Simulation summary

Q: What does DFT (PBEsol) give for the band of the Si-C stretch of CH3 bonded to Si (mixed with the motion of the slab's own bonds; 9 modes per cell) on fully CH₃-passivated Si(111) (one group on each first-layer atom) (lateral cell size 1.2 nm²) (remark: not checked against measurements; rough, from few k-points)?
A: The IIR per cell (in-plane, x + y) is 0.5 km/mol.

Task: estimate the r²SCAN+rVV10 result for the band of the wag of SiH2 bonded to two O (mixed with the Si-O stretch of OH bonded to Si; one mode per cell) at the reacting site after the step O-SiH2I* + H2O → O-SiH2(OH)* + HI (earlier: SiH2I2 binds at O-H and loses I as HI) on alpha-cristobalite SiO₂ (101) surface carrying 4.9 × 10¹⁴ single silanols/cm² (lateral cell size 1.6 nm²) (remark: not checked against measurements; the product may have lower forms).
Answer: per-cell infrared absorption intensity for light polarized normal to the surface 0.2 km/mol